YLaAl4 in F-43m, on the lattice of YScAl4; DFT (PBEsol); density of states within about 0.2 eV of the Fermi energy: 0.649 states/eV per atom